Computed values

With r2SCAN+rVV10, we obtain for a free-standing (110) film of 6 cation layers cut from tetragonal (P42/nmc) HfO2 (indexed on a 3.6 × 3.6 × 5.2 Å cell, with 1 NH3 taken up on each face per 26 Å² cell) (remark: not checked against measurements; it may have no barrier to the lower form; the bare film was held to its symmetry; only metastable) an energy change from the bare film (per NH3 taken up, negative if favorable) of -1.419 eV. With LDA on r2SCAN+rVV10 geometries, we obtain for a free-standing (001) film of 6 cation layers cut from tetragonal (P42/nmc) Hf0.5Zr0.5O2 (indexed on a 3.6 × 3.6 × 5.2 Å cell, Hf and Zr in alternate planes, with 1 × (O replaced by NH) on each face per 26 Å² cell) (remark: not checked against measurements; the bare film is only metastable; it may have no barrier to the lower form; only metastable) an energy change from the bare film (per O replaced by NH, taking up NH3 and giving off H2O, negative if favorable) of 0.939 eV.